A free-standing 3.08 nm thick (111) film of Rh [Fm-3m] (14 atomic layers, with 8 O atoms/nm² adsorbed in an ordered layer on the top face) was studied in DFT (r2SCAN) (remark: not checked against measurements; for the clean film: magnetic here, unlike the bulk, perhaps spuriously), where its adsorption energy per O atom relative to ½ O2 (negative = bound, no ZPE) equals -1.99 eV.